Relaxed structures from a DFT study of the reaction RuO4* → RuO3* + O* on Ru(10-15) precovered with 8.9 NH per nm²

They can include metastable forms and reference structures, such as a clean host or a free molecule. Learned potentials proposed many of the starting structures, and made any amorphous part.

A slab (H12N12Ru80), relaxed in rev-vdW-DF2 with the first 40 atoms held:
104
Lattice="12.5651 0 0 -1.1695 10.7792 0 0 0 22.5" pbc="T T F"
Ru 6.883 0.747 6
Ru 6.591 3.442 6
Ru 6.299 6.136 6
Ru 6.006 8.831 6
Ru 0.308 0.034 6.134
Ru 0.016 2.728 6.134
Ru -0.276 5.423 6.134
Ru -0.569 8.118 6.134
Ru 4.544 1.856 6.804
Ru 4.252 4.551 6.804
Ru 3.96 7.246 6.804
Ru 3.667 9.941 6.804
Ru 10.535 1.143 6.937
Ru 10.242 3.838 6.937
Ru 9.95 6.533 6.937
Ru 9.657 9.227 6.937
Ru 2.498 0.271 7.607
Ru 2.205 2.966 7.607
Ru 1.913 5.661 7.607
Ru 1.621 8.355 7.607
Ru 8.196 2.252 7.741
Ru 7.903 4.947 7.741
Ru 7.611 7.642 7.741
Ru 7.318 10.337 7.741
Ru 0.159 1.381 8.411
Ru -0.134 4.075 8.411
Ru -0.426 6.77 8.411
Ru -0.718 9.465 8.411
Ru 6.149 0.667 8.544
Ru 5.857 3.362 8.544
Ru 5.564 6.057 8.544
Ru 5.272 8.752 8.544
Ru 10.385 2.49 9.214
Ru 10.092 5.185 9.214
Ru 9.8 7.88 9.214
Ru 9.508 10.574 9.214
Ru 3.81 1.777 9.348
Ru 3.518 4.471 9.348
Ru 3.225 7.166 9.348
Ru 2.933 9.861 9.348
Ru 8.342 0.906 9.954
Ru 8.056 3.602 10.001
Ru 7.737 6.289 10.001
Ru 7.471 8.986 10
Ru 1.758 0.198 10.102
Ru 1.504 2.876 10.134
Ru 1.217 5.587 10.13
Ru 0.918 8.286 10.136
Ru 6.009 2.006 10.815
Ru 5.702 4.71 10.798
Ru 5.409 7.401 10.799
Ru 5.131 10.111 10.815
Ru 11.954 1.295 10.905
Ru 11.656 3.998 10.888
Ru 11.405 6.69 10.874
Ru 11.068 9.372 10.915
Ru 3.944 0.43 11.664
Ru 9.615 2.414 11.719
Ru 3.598 3.123 11.702
Ru 9.401 5.08 11.729
Ru 3.281 5.81 11.714
Ru 9.093 7.824 11.726
Ru 3.01 8.5 11.706
Ru 8.729 10.484 11.718
Ru 1.207 4.206 12.343
Ru 0.932 6.933 12.362
Ru 0.65 9.59 12.422
Ru 7.711 0.837 12.53
Ru 1.502 1.568 12.453
Ru 7.386 3.495 12.503
Ru 6.79 8.945 12.501
Ru 7.08 6.221 12.581
Ru 11.766 2.673 13.177
Ru 11.223 7.988 13.24
Ru 10.858 10.722 13.19
N 2.799 0.313 13.277
Ru 5.404 1.879 13.343
Ru 11.541 5.369 13.253
N 9.685 6.489 13.261
Ru 4.511 10.105 13.344
Ru 5.034 4.63 13.416
Ru 4.742 7.336 13.418
N 3.878 3.046 13.733
N 3.495 5.831 13.717
N 3.274 8.637 13.736
N 6.946 4.749 13.978
N 6.634 7.628 13.98
N 0.221 4.106 14.119
H 9.147 6.423 14.133
N -0.473 9.493 14.129
N 0.349 1.416 14.164
N -0.001 6.823 14.196
H 3.121 0.35 14.253
N 6.73 0.733 14.304
H 3.061 2.966 14.354
H 2.704 5.747 14.37
H 2.461 8.54 14.359
H 7.299 4.774 14.941
H 6.988 7.679 14.942
H 0.711 1.445 15.125
H 0.509 4.136 15.104
H -0.088 9.545 15.08
H 7.209 0.783 15.207
H 0.269 6.87 15.186
